Hf2ZrTiS8 (space group Pm), sheet, 2 layers
functional: rev-vdW-DF2
ionization energy: 6.4 eV

Cu2O (copper oxide) (space group Pn-3m, No. 224), (311) surface plane, 5.1 Å thin film
functional: HISS
ionization energy: 6.5 eV
lab value: Cu2O (Pn-3m): ionisation energy 5.4 eV

Mg2Zn3S4Te (11-20) (space group R3m, No. 160), 5.9 Å thin film
functional: r2SCAN+rVV10
ionization energy: 6.0 eV

GaAlS3 (gallium aluminum sulfide) (space group Cmc21, No. 36), nanosheet, 1 ML
functional: HSEsol
ionization energy: 7.4 eV

BaAu2GeTe4 (010) (space group I222, No. 23), 11.9 Å thin film
functional: HSE06
ionization energy: 5.8 eV

InTaO3 (indium tantalum oxide) (space group C2/m, No. 12), (100) surface plane, 9.5 Å thin film
functional: HISS
ionization energy: 5.7 eV

NaTaOCl4 (space group C2/m), sheet, 2 layers
functional: MVS
remark: doubtful: the cells may differ in a second way, such as a distortion that only some of them made, so their differences needn't come from the stated change
ionization energy: 8.6 eV

RbKBrI (110) (space group P4/mmm, No. 123), 6.9 Å thin film
functional: LDA
ionization energy: 6.0 eV

K2NiCl4 (potassium nickel chloride) (space group I4/mmm, No. 139), (001) surface plane, 15.0 Å thin film
functional: r²SCAN
ionization energy: 5.4 eV

Sb6STe8 (space group Cm), sheet, 1 layer
functional: LDA
remark: doubtful
ionization energy: 5.2 eV

SrScCuTe3 (strontium scandium copper telluride) (space group P21/m, No. 11), (010) surface plane, 8.4 Å thin film
functional: PBEsol
ionization energy: 4.7 eV

Fr2NaAsBr6 (space group Fm-3m), (110) surface, 15.6 Å film
functional: HSE06
ionization energy: 6.7 eV

VPt4S3Se7 (space group Cm), sheet, 1 layer
functional: HSE06+D3(BJ)
remark: doubtful: this k-mesh is coarse for a metal
ionization energy: 5.7 eV

CuInSTe (010) (space group Cc, No. 9), 8.2 Å thin film
functional: WC
ionization energy: 5.0 eV

Sc2CF2, nanosheet
functional: HSE12
ionization energy: 5.4 eV

Bi2SSe2 (001) (space group Pnma, No. 62), 11.2 Å thin film
functional: HSEsol
ionization energy: 6.0 eV